Q: What does r²SCAN give for Sc₆FeZn₅ (001) in Immm, No. 71 (slab thickness = 13.7 Å)?
A: The electron work function is 3.81 eV.

Q: What does r²SCAN give for V(Hf) (q = 0) (site 2 of 2) in Hf₂Nb₂TiC₅ in R3m, No. 160 (periodic cell with 40 atoms)?
A: The DOS near EF (about ±0.4 eV) is 0.224 states/eV per atom.

Task: estimate the r2SCANh result for Se(Te) (next to 2 Bi, 3 In and 1 Sb) in In₂BiSbTe₄ in P2/m, No. 10 (on 1 of 16 sublattice sites) (remark: doubtful).
Answer: calculated highest occupied to lowest unoccupied eigenvalue gap 0.198 eV

Task: estimate the LDA result for BaH₄O₂Br₂ (001) in C2/c, No. 15 (slab thickness = 15.2 Å) (remark: doubtful: it includes the strain energy of another functional's geometry).
Answer: γ_surf 0.32 J m⁻²

Task: estimate the LDA result for Rb₂CdF₂Cl₂ (100) in I4/mmm, No. 139 (slab thickness = 11.4 Å).
Answer: VBM depth below vacuum 6.04 eV

Task: estimate the r²SCAN result for Ag(Sr) in SrGa₂Te₄ in Cccm, No. 66 (on 1 of 4 sublattice sites).
Answer: lattice parameter a 6.811 angstrom, b-axis lattice constant 11.66 angstrom, length of lattice vector c 11.69 angstrom, mean dopant–neighbour distance over the 8 closest atoms 3.653 angstrom and volume change per atom -1.805 %

Q: What does PBEsol give for Hf₃TiMn₃Ir in Pmmm, No. 47?
A: The average distance from Ti to its 8 nearest neighbors is 2.663 angstrom.

Task: estimate the AM05 result for a (010) film of Y₂Ni₂Sn (~11 Å thick).
Answer: electron work function 3.39 eV

Q: What does PBEsol give for ScCoNiGe₂ (100) in I4̄m2, No. 119 (slab thickness = 3.8 Å)?
A: The electron work function is 4.29 eV.

Q: What does PET-OMAD-S (machine-learned potential) give for ZrTiPd in P4/mmm (remark: without LO-TO splitting)?
A: The top zone-centre optical mode is 273 cm⁻¹.

Q: What does optB88-vdW give for Ir₂Rh (001) in I4₁/amd, No. 141 (slab thickness = 17.2 Å)?
A: The DOS near EF (about ±0.2 eV) is 1.079 states/eV per atom.

Q: What does WC give for V₄Cr₂Mn₃ (101̄0) in P3̄m1, No. 164 (slab thickness = 13.9 Å) (remark: doubtful: it includes the strain energy of another functional's geometry)?
A: The γ_surf is 3.77 J m⁻².

Q: What does r²SCAN give for a (11-20) film of Hf₂ZnN (slab thickness of about 10 Å, indexed in the ordered cell, Zn atoms nearest the surface replaced with Cd)?
A: The DOS near EF (about ±0.2 eV) is 0.423 states/eV per atom.

Task: estimate the SG4 result for B(C) in Ti₂TlC in P6₃/mmc, No. 194 (on 1 of 8 sublattice sites).
Answer: DOS near EF (about ±0.4 eV) 0.398 states/eV per atom

Q: What does r²SCAN give for V(Sb) (q = 0) (site 2 of 2) in La₅PSb₄ in I4/mmm, No. 139 (relative to the pure elements, supercell of 30 atoms)?
A: The defect formation enthalpy ΔHf is 3.44 eV.

Q: What does r2SCAN+rVV10 give for ScPd6Ge2 in P-62m?
A: The atomic volume is 15.2 Å³/atom.